Crystal & Space group & Case & Method & Remark & Electron affinity [eV] \\
\hline
Pt3S5Se & Cm, #8 & 2D form, 2L & r2SCAN+D3(BJ) & doubtful & 4.51 \\
NaAuO2 & Cmcm & (100) surface, 9.0 Å film & HISS & - & 2.89 \\
O2Pb & C2/m, #12 & (100) surface plane, 7.8 Å thick film & r²SCAN & - & 7.08 \\
ordered Hf0.8Zr0.2Se2 & C2/m, #12 & 2D form, 2L & LDA & - & 5.34 \\
F8Fe2Hf & I-42m, #121 & (110) surface plane, 10.4 Å thick film & HISS & - & 3.00 \\
CMgN2 & - & (11-20) surface slab, thickness of about 8 Å, with substitution of the outermost Mg by Zn & GGA-PBEsol & - & 2.72 \\
AsLi3 & P63/mmc, #194 & (0001) surface plane, 11.7 Å thick film & PBEsol+D3(BJ) & - & 1.70 \\
SrAs & P-6m2 & (11-20) surface, 9.6 Å film & r2SCAN+SOC & - & 2.25 \\
Cd2Hg2S5Zn & Cm, #8 & (010) surface plane, 6.1 Å thick film & HSE12s & - & 3.99 \\
BaO3Sn2 & C2/c, #15 & (110) surface plane, 10.0 Å thick film & r²SCAN & - & 3.32 \\
Pb3Zn2S2Te3 & Cm & (010) surface, 8.2 Å film & GGA-PBEsol & - & 3.85 \\
AsGa3In2Sb4 & Imm2, #44 & (010) surface plane, 8.8 Å thick film & GGA-PBEsol & - & 4.23 \\
Cu2CdSiS4 & I-42m & (100) surface, 5.4 Å film & LDA & - & 4.73 \\
SbSe2 & - & sheet & LDA & - & 4.30 \\
Ruddlesden-Popper Sr3Fe2O6 & I4/mmm & (101) surface, 3.7 Å film & GGA-PBEsol & not the ground state & 3.31 \\
BaCa2P2 & P-3m1, #164 & (10-11) surface plane, 10.8 Å thick film & optB88-vdW & - & 1.88 \\
F2NpO2 & R-3m, #166 & 2D form, 2L & mBEEF & - & 7.51 \\
CaF6Ti & Fm-3m, #225 & (110) surface plane, 11.6 Å thick film & HSE12s & - & 4.40 \\
CaLa2N4Th & I4/mmm, #139 & (100) surface plane, 7.7 Å thick film & r2SCAN+D4 & - & 1.37 \\
As2BaLi2 & I4/mmm, #139 & (100) surface plane, 13.5 Å thick film & r²SCAN & - & 2.34 \\
Ca2O4Zr & Pbam, #55 & (010) surface plane, 9.8 Å thick film & WC & - & 1.00 \\
AsRhTe & P213, #198 & (001) surface plane, 6.2 Å thick film & vdW-DF-cx & - & 4.46 \\
CsSe2TeTl & C2/m, #12 & (010) surface plane, 8.1 Å thick film & LDA & - & 3.75 \\
FInSe & C2/m, #12 & 2D form, layer number N = 1 & r2SCAN+D3(BJ) & - & 4.09 \\